Simulation summary

Bi2CdS4 [C2/m] was studied in vdW-DF3-opt2, where its volume per atom equals 24.4 Å³/atom.
Within r²SCAN0, PbVO3Cl [Pnma] is found to have a ΔH_f of -2.09 eV atom⁻¹.